{"compound": "amorphous In-Zn oxide (In:Zn = 1:1)", "system": "Zn atom (neighbours O at 1.88, 1.92 and 1.95 Å; H at 1.67 Å; nearest metal Zn at 2.96 Å; 1.67 Å from the defect) at interstitial H (charge -1; as H on metal; nearest metals Zn at 1.7 Å, In at 1.8 Å, In at 3.1 Å, Zn at 3.1 Å and In at 3.3 Å)", "method": "HSE06 on r2SCAN geometries", "remark": "such values missed their lab check; a learned potential made the glass; usually not the lowest form at this charge; includes a lasting rearrangement of the glass", "quadrupole coupling C_Q of ⁶⁷Zn [MHz]": 15.2, "field-gradient asymmetry η": 0.23}
{"compound": "4H-SiC", "system": "B_{Si}-C_{i}, 4H polytype, charge +1, Cs symmetry, local vibrational mode: the 3rd highest of 5", "method": "RPBE at r2SCAN's lattice", "harmonic wavenumber [cm-1]": 1078}
{"compound": "[Au(C2H3N3)(H2O)3]³⁺(aq)", "system": "square planar, singlet, ligand bound by 1 ring N, protonated at ring N; ligand, in any protonation state: 1,2,4-triazole", "method": "B3LYP-D4/C-PCM with no outer waters", "O-H bond length of the most positive H [Å]": 0.982, "zero-point energy [kJ/mol]": 370.7, "coordination number of Au": 4}
{"compound": "the aqueous equilibrium [TaO(OH)4(H2O)]⁻ + H4SiO4 ⇌ [TaO(H3SiO4)(OH)3(H2O)]⁻ + H2O", "system": "ligand, in any protonation state: silicate", "method": "ωB97M-V/SMD//B3LYP-D4 with 12 explicit outer waters plus a DLPNO-CCSD(T) correction found without them", "remark": "not checked against measurements, and ωB97M-V/SMD's mean absolute error on binding constants is 1.8 log units", "log10 of the equilibrium constant at 25 °C": 4.2}
{"compound": "isolated system of one neutral oxygen atom and one neutral cobalt atom", "system": "lowest-energy state found, zero impact parameter, as a function of c.m. collision energy", "method": "scalar-relativistic LDA", "remark": "not checked against measurements", "distance of closest approach (at 1 eV) [Å]": 1.172, "distance of closest approach (at 3 eV) [Å]": 1.139, "distance of closest approach (at 10 eV) [Å]": 1.054, "distance of closest approach (at 30 eV) [Å]": 0.916, "distance of closest approach (at 100 eV) [Å]": 0.718, "distance of closest approach (at 300 eV) [Å]": 0.547}
{"compound": "SiHMe3 adsorbed on chlorinated monoclinic HfO2(-111), with 2.3 terminal Cl and 6.9 bridging Cl per nm²", "system": "non-dissociative adsorption, θ = 0.76 nm⁻²", "method": "RPBE-D3//r2SCAN+rVV10", "remark": "not checked against measurements", "adsorption energy (negative if bound) [eV]": -0.42}
{"compound": "polar o-HfO2 with 6.25% of the cations replaced by Al and 1.56% of the O sites left vacant as compensation", "system": "(001) growth plane, 0% biaxial strain, disorder represented by a single quasi-random Hf30Al2O63 supercell", "method": "HSE06 on r2SCAN+rVV10 geometries", "remark": "not checked against measurements", "calculated band gap (counting any defect levels) [eV]": 5.40}
{"compound": "polar orthorhombic (Pca21) ZrO2 with Sn on 6.25% of the cation sites", "system": "stress-free, one quasi-random Zr30Sn2O64 cell, uniform polarization reversal through the tetragonal structure", "method": "r2SCAN+rVV10", "volume per cation site (at the transition state) [Å³]": 34.01, "calculated band gap (at the transition state) [eV]": 4.42}
{"compound": "clean (0001) surface of ruthenium", "system": "reaction HfCp(OMe)3 → C8H13HfO3* + H* (by C-H scission; HfCp(OMe)3 = (cyclopentadienyl)trimethoxohafnium) at a full inhibitor layer of aniline (bound by aniline → C6H6N* + ½ H2; 1.9 per nm²), less one molecule per cell,, supercell area 1.57 nm², p_gas = 10 Pa", "method": "transition-state theory on r2SCAN+rVV10", "remark": "not checked against measurements; assumes that the H is carried off; with estimated vibrations", "log10 of the net rate per site in s⁻¹, ignoring competing reactions (150 °C)": 4.1, "log10 of the net rate per site in s⁻¹, ignoring competing reactions (250 °C)": 4.1, "log10 of the net rate per site in s⁻¹, ignoring competing reactions (350 °C)": 4.1}
{"compound": "CHC adsorbed on Al/Sc-terminated Al3Sc(111) precovered with 13.8 Al per nm²", "system": "1.16 nm² cell", "method": "rev-vdW-DF2", "remark": "this method missed its lab check on clean surfaces", "formation energy (against CH4(g) and H2(g)) [eV]": 2.89, "change in adsorption energy from the clean surface (positive if weaker) [eV]": -0.08}
{"compound": "gaseous AlMe2Et⁺", "system": "doublet, cation of: ethyldimethylaluminium", "method": "ωB97X-D3(BJ)", "Hirshfeld charge on the Al atom [e]": 0.73, "Hirshfeld charge on each methyl ligand [e]": -0.05, "Hirshfeld charge on the ethyl ligand [e]": 0.36, "Hirshfeld spin population on the Al atom": 0.13, "Hirshfeld spin population on each methyl ligand": 0.04, "Hirshfeld spin population on the ethyl ligand": 0.76}
{"compound": "gas-phase reaction GaCl2(acac) → GaCl(acac) + Cl", "system": "acac: acetylacetonato", "method": "r2SCAN-D4//PBE0-D3(BJ)", "remark": "not checked against measurements", "bond dissociation enthalpy at 298 K [kJ/mol]": 432.6}
{"compound": "gaseous ReO2(NH2)⁺", "system": "doublet, cation of: amidodioxorhenium", "method": "ωB97X-D3(BJ)", "zero-point energy [eV]": 0.890, "lowest harmonic wavenumber [cm-1]": 132, "highest harmonic wavenumber [cm-1]": 3564}
{"compound": "amorphous multicomponent oxide with In, Ga and Zn cations in a mole ratio of 2:1:2", "system": "Zn atom (bonded to 5 O; to 4 O without the defect; 3.31 Å from the defect) at an O vacancy holding one H (charge -1; as H on metal; the missing O was bonded to 1 In, 1 Ga and 2 Zn; nearest metals Ga at 1.5 Å, In at 1.9 Å, Zn at 2.2 Å, In at 3.0 Å and In at 3.6 Å)", "method": "LAK on r2SCAN geometries", "remark": "such values missed their lab check; a learned potential made the glass; metals trap two of the electrons, and in HSE06 such forms are almost never as stable as charge +1; the sign means little, as η is near 1", "quadrupole coupling C_Q of ⁶⁷Zn [MHz]": -5.9}
{"compound": "a-Si3N4 with 4.3 NH2/nm² and 4.3 NH/nm²", "system": "reaction [C2H2N3]* + Mo(CO)6 → [C2H2N3]Mo(CO)5* + CO at a full inhibitor layer of 1,2,4-triazole (bound by triazole + NH2* → C2H2N3* + NH3; 3.4 per nm²), supercell area 1.16 nm², p_gas = 10 Pa", "method": "transition-state theory on ωB97M-V//r2SCAN+rVV10", "remark": "not checked against measurements; its edge-sharing tetrahedra may be unusually reactive; one patch of a glass that a learned potential made; the slab has a lower form; with estimated vibrations", "log10 of the net rate per site in s⁻¹, ignoring competing reactions (150 °C)": -6.6, "log10 of the net rate per site in s⁻¹, ignoring competing reactions (250 °C)": -5.3, "log10 of the net rate per site in s⁻¹, ignoring competing reactions (350 °C)": -4.3}
{"compound": "the reaction SiH3Br* → SiH3* + Br* on W(110)", "method": "r2SCAN+rVV10//rev-vdW-DF2", "remark": "the same calculation in rev-vdW-DF2 missed its lab check; it probably has a faster way to split; the saddle is mainly another motion than the bond's breaking; further bonds break past the saddle", "activation barrier from the adsorbed reactant [eV]": 0.14, "energy of the transition state relative to the gas-phase reactant [eV]": -3.11}